[HSE06@PBE] Cs5AgTe3 (P-62m): computed lowest direct bandgap = 1.972 eV
[HSE06@PBE] MgHgF4 (Cmmm), (100)-plane biaxial strain: +0.8%: computed lowest direct bandgap = 4.368 eV
[PBE+D3(BJ)] indium monoselenide (InSe), two-dimensional (2D) nanosheet: computed lowest direct bandgap = 1.699 eV
[HSE06@PBE] GeSi2 (P-3m1), uniaxial [1-100] strain of +1.2%: computed lowest direct bandgap = 1.745 eV
[DFT-PBE] 2H-silicon carbide (P6_3mc), at 12 GPa, starting from the wurtzite structure: computed lowest direct bandgap = 4.068 eV [measured: SiC (cubic, F-43m) at ambient pressure: smallest direct gap 6.0 eV (300 K)]
[mBJ] Ga3InAlN5 (Cm): computed lowest direct bandgap = 2.561 eV
[HSE06@PBE] InAl2F9 (P4/mmm): computed lowest direct bandgap = 7.500 eV
[HSE06+D3(BJ)] CdZnSeTe (P3m1), uniaxial [1-100] strain of -1.5%: computed lowest direct bandgap = 1.506 eV